At the r2SCAN+rVV10 level, tricarbonyl(1,3-cyclohexadiene)ruthenium adsorbed on β-Si<sub>3</sub>N<sub>4</sub>(0001) with surface group densities of 6.0 nm⁻² (OH) and 6.0 nm⁻² (NH) (1.50 nm² surface unit cell) (remark: not checked against measurements; the slab has a lower form) shows a molecular adsorption energy (negative if bound) of -0.69 eV.

At the HSE06-D3(BJ)//r2SCAN+rVV10 level, HfI4 adsorbed on a full inhibitor layer of acetic acid (bound by AcOH + OH* → C2H3O2* + H2O; 3.4 per nm²) on amorphous SiO2 with 4.1 OH per nm² (1.45 nm² cell) (remark: not checked against measurements; one patch of a glass that a learned potential made; the slab has a lower form) shows a molecular adsorption energy (negative if bound) of -1.72 eV.

At the r2SCAN+rVV10 level, MoCl5 adsorbed on a full inhibitor layer of trimethoxy(phenyl)silane (bound by SiPh(OMe)3 → SiC9H13O3* + ½ H2; 1.3 per nm²), less one molecule per cell, on bare W(110) surface (1.48 nm² surface unit cell) (remark: not checked against measurements) shows a molecular adsorption energy (negative if bound) of -6.90 eV.

According to HSE06-D3(BJ)//r2SCAN+rVV10, H2O adsorbed on a full inhibitor layer of acetylacetone (enol) (bound by Hacac + OH* → C5H7O2* + H2O; 3.3 per nm²) on amorphous HfO2 with 6.7 OH per nm² (1.19 nm² cell) (remark: r2SCAN+rVV10 missed its lab check on layers' densities and losses; one patch of a glass that a learned potential made) has a molecular adsorption energy (negative if bound) of -0.80 eV.

According to r2SCAN+rVV10, RuO4 adsorbed on a full inhibitor layer of C6H6 (bound by C6H6 → C6H6*; 2.5 per nm²) on bare Ru(0001) surface (1.57 nm² surface unit cell) (remark: not checked against measurements) has a molecular adsorption energy (negative if bound) of -2.21 eV.

At the ωB97M-V//r2SCAN+rVV10 level, bis(ethylcyclopentadienyl)ruthenium adsorbed on a full inhibitor layer of bis(dimethylamino)dimethylsilane (bound by SiMe2(NMe2)2 + H* → SiC4H12N* + C2H7N; 1.8 per nm²), less one molecule per cell, on a-Al<sub>2</sub>O<sub>3</sub> (7.2 OH/nm²) (1.11 nm² surface unit cell) (remark: not checked against measurements; one patch of a glass that a learned potential made; the slab has a lower form) shows a molecular adsorption energy (negative if bound) of -1.31 eV.

At the HSE06-D3(BJ)//r2SCAN+rVV10 level, aniline adsorbed on a-Ta<sub>2</sub>O<sub>5</sub> (4.7 OH/nm²) (1.27 nm² surface unit cell) (remark: not checked against measurements; one patch of a glass that a learned potential made; the slab has a lower form) shows a molecular adsorption energy (negative if bound) of -1.62 eV.